DFT results

low-density amorphous structure of InGaZnO₄ at 5.53 grams per cubic centimetre, Ga atom (bonded to 4 O; 2.60 Å from the defect) at interstitial H (charge -1; as a hydroxyl; nearest metals In at 2.5 Å, Ga at 2.5 Å, Ga at 2.6 Å, Zn at 2.6 Å and In at 3.1 Å) by r²SCAN (remark: not checked against measurements; a learned potential made the glass; metals trap two of the electrons, and in HSE06 such forms are almost never as stable as charge +1; includes a lasting rearrangement of the glass; without the cell's charged background, about 0.2 eV higher per unit of positive charge; with the core hole its sign may differ) => initial-state ΔBE(Ga 1s) vs. the Ga mean in the defect-free film 0.21 eV, initial-state ΔBE(Ga 1s) vs. the same atom without the defect 0.35 eV
amorphous-phase Ga₂O₃, Ga atom (bonded to 4 O; 3.42 Å from the defect) at an O vacancy (charge 0; the missing O was bonded to 3 Ga; nearest metals Ga at 1.4 Å, Ga at 1.6 Å, Ga at 2.1 Å, Ga at 3.0 Å and Ga at 3.4 Å) by r²SCAN (remark: not checked against measurements; a learned potential made the glass; with the core hole its sign may differ) => initial-state ΔBE(Ga 1s) vs. the Ga mean in the defect-free film 0.30 eV, initial-state ΔBE(Ga 1s) vs. the same atom without the defect 0.17 eV